Computed values

When a surface Ga atom (bonded to 5 O; 1.8 Å below the adsorbate-free surface's top heavy atom) beside reacted SiH2I2 (split into SiH2 (on O) and 2 × I (on Ga)) on β-Ga₂O₃ (010) surface without adsorbates (adsorbed at an areal density of 0.73/nm²) is calculated with r2SCAN ΔSCF on r2SCAN+rVV10 geometries (remark: its lab check passed, but had no case like this; the surface is metastable, as it has a lower form; its calibration, in a metal, may not carry over; other products may be lower), the Ga 2p3/2 binding energy (referenced to the vacuum level of the adsorbate-free surface, calibrated to one measured line) is 1123.83 eV.